DFT results

* HfZr$_{2}$Si$_{3}$N$_{8}$ (P1): PET-OMat-S (machine-learned potential) shear modulus (VRH average) 74.19 GPa, Young's modulus E in the Hill approximation 191.6 GPa, frequency of the highest optical mode at Γ in the computed cell 894.0 cm⁻¹, E$_{mix}$ (ref. Hf$_{3}$Si$_{3}$N$_{8}$ and Zr$_{3}$Si$_{3}$N$_{8}$, both R3) 0.246 meV per atom, Poisson's ratio from the Hill-averaged bulk and shear moduli 0.291, polycrystalline longitudinal sound velocity 6.754 km s⁻¹
* YCu$_{2}$Er (Fm-3m), (1 1 0) face, 4.8 Å thick: DFT (PBE) (remark: doubtful) electron work function 3.00 eV
* In$_{4}$AsP$_{3}$ (P-43m): HSE06@PBE computed largest energy gap near the Fermi level 0.970 eV, computed HOMO-LUMO energy gap ΔE$_{HL}$ 0.970 eV
* BeGeCTe (I212121), neutral Be vacancy, under +3% of biaxial strain in the (010) plane (on the ordered crystal's own axes), 32-atom cell: DFT (PBE) (remark: doubtful: the average over energy may be far from the value at the Fermi level itself, and can even change the other way) N(E) within ~0.4 eV of E$_{F}$ 0.236 states/eV per atom
* lanthanum orthoantimonate (Pbcn), (0 1 0) face, 12.9 Å thick: PBE0@PBE computed lowest direct band-gap energy E$_{dir}$ 5.172 eV
* palladium monosilicide (P4/nmm), (0 0 1) face, 20.1 Å thick: DFT (PBEsol) (remark: doubtful: it includes the strain energy of another functional's geometry) surface energy per unit area 1.24 J/m2
* Si$_{3}$Ge$_{2}$Sn (P3m1), (11-20) face, slab thickness 8.1 Å, H-passivated: HSE03 electron affinity 3.25 eV
* Hf$_{2}$ZrS$_{4}$Se$_{2}$ (C2/m): PBE+D3(BJ) V/N 22.6 Å3/atom
* HfTaNbC$_{3}$ (I4mm): MACE-MPA-0 (machine-learned potential) formation energy per atom -0.77 eV atom⁻¹
* CrAu4 (I4/m): DFT (PBE) V/N 17.6 Å3/atom
* SnSiGe (Cm), (0 1 0) face, slab thickness 4.2 Å, H-passivated: PBE0 E$_{vac}$ − E$_{VBM}$ 5.76 eV
* RuIrSi4 (R-3m): DFT (PBEsol) lattice parameter a 3.828 Å, unit cell dimension c 21.22 Å, ρ 7.506 g cm⁻³, ⟨d$_{NN}$⟩ 2.453 Å, minimum nearest-neighbour distance 2.449 Å
* TaNbRu$_{2}$ (P4/mmm), (1 1 0) face, 6.5 Å thick: PET-OMat-S (machine-learned potential) surface energy per unit area 2.36 J/m2
* cotunnite-type calcium hydride, (0 1 0) face, 7.1 Å thick: r2SCAN+D3(BJ) E$_{vac}$ − E$_{VBM}$ 4.58 eV
* gallium dichloride (Pnna), (0 0 1) face, 14.2 Å thick: DFT (PBEsol) E$_{vac}$ − E$_{VBM}$ 7.00 eV
* MgPb$_{4}$SnS$_{6}$ (P2/m): SevenNet-l3i5 (machine-learned potential) bulk modulus B 55 GPa
* MgTe (Fm-3m), (110) surface, 16.7 Å film: PBEsol+D3(BJ) (remark: doubtful: it includes the strain energy of another functional's geometry) surface energy per unit area 0.87 J/m2
* AlBAs$_{2}$ (R3m), (11-20) face, 9.3 Å thick: HSE06 hybrid DFT electron affinity 4.30 eV
* Ti$_{2}$SiGe (Pm): DFT (PBEsol) N(E) within ~0.4 eV of E$_{F}$ 0.576 states/eV per atom
* Sc$_{3}$AlN$_{4}$ (C2/m), (0 1 0) face, 4.7 Å thick: HSEsol computed lowest direct band-gap energy E$_{dir}$ 1.281 eV
* silver selenate (Fddd): B3LYP computed band gap 2.37 eV
* Sr$_{2}$FeH$_{6}$ (Fm-3m), (1 1 1) face, 8.6 Å thick: HSE06 hybrid DFT (remark: doubtful) computed band gap 2.74 eV
* Co3Se4 (C2/m), (001) surface, 15.8 Å film: DFT (PBEsol) electron work function 5.06 eV
* Sr$_{2}$ZrTiO$_{6}$ (P4/mmm): MACE-MPA-0 (machine-learned potential) V/N 13.5 Å3/atom
* TiVSi$_{4}$ (P2/c), neutral vanadium vacancy defect, 24-atom supercell, referenced to the pure elements: DFT-LDA E$_{f}$ 3.31 eV
* Ga5PAs2Sb2 (R3m), (11-20) surface, 6.2 Å film: LAK computed band gap 0.47 eV
* 4H-tin disulfide (P6$_{3}$mc), freestanding sheet, number of layers: 2: PBEsol+D3(BJ) E$_{vac}$ − E$_{VBM}$ 6.77 eV [measured: SnS2 (P-3m1): ionisation energy = 6.44 eV (single crystal, 300 K, slight surface contamination, possible band bending, XPS)]
* CsK$_{3}$Cl$_{4}$ (R-3m): WC (remark: doubtful: it includes the strain energy of another functional's geometry) formation energy per atom -2.14 eV atom⁻¹
* tantalum nitride (P-6m2), (11-20) face, 5.8 Å thick: r2SCAN meta-GGA electron work function 4.53 eV [measured: TaN (phase not stated): work function = 4.3 eV (film, approximate, gate metal)]
* ε-Cu$_{3}$Sn (Pmmn), (1 0 0) face, 4.3 Å thick: DFT (PBEsol) electron work function 4.59 eV
* CdPtF$_{6}$ (R-3): HSE06@PBE computed largest energy gap near the Fermi level 4.093 eV, computed HOMO-LUMO energy gap ΔE$_{HL}$ 4.093 eV
* Cs$_{2}$CaZnBr$_{6}$ (Fm-3m), (1 1 0) face, 15.7 Å thick: DFT (PBE) electron affinity 3.73 eV